Calculated properties

crystal	space group	system	theory	remark	result
O interstitial at SiO2/4H-SiC interfaces on the two polar faces	-	3.1 Å into the amorphous SiO2 from interface 1, the Si face, (0001), of 4H-SiC against SiO2, bonded to 1 O + 1 Si at charge 0, bonded to 2 Si at charge -2	HISS	one site in one model; the same calculation in HSE06 missed its lab check	effective U for charge state -1 -0.82 eV
baddeleyite (zirconia)	-	N_O-Ti_Zr, ground-state structure at each charge state q	HSE06	not checked against measurements	relaxation volume ΔV_rel of the -1 charge state, Fermi energy at the valence band edge -3.8 Å3; relaxation volume at charge -1, Fermi level at the bottom of the conduction band -3.2 Å3; gradient of formation energy against tensile biaxial strain, (001) plane, charge -1, p-type limit (EF at VBM) 59 meV/%; linear coefficient of E_f(ε) for uniaxial stress in the [100] direction, ε > 0 in tension, charge state -1, εF at the VBM -11 meV/%
bare (0001)-oriented β-Si3N4 surface	-	O atom (bonded to H and O, and to Si of the surface) of intact adsorbed H2O2, θ = 0.67 nm⁻²	r²SCAN on r²SCAN+rVV10 geometries	the surface is metastable, as it has a lower form; at best metastable, as a reacted form is lower	initial-state Bader charge of O (no core hole) -0.90 e
orthorhombic MoN (molybdenum mononitride)	No. 62	osmium hopping between interstitial positions, a > c > b	PBEsol on r²SCAN geometries	not checked against measurements; the perfect host can distort, which makes this less sure	diffusion barrier along [010] 3.21 eV; Em in the (100) plane 3.48 eV; migration barrier in all three dimensions 3.79 eV; formation energy of the highest transition state for Os migration, referenced to bulk Os 11.22 eV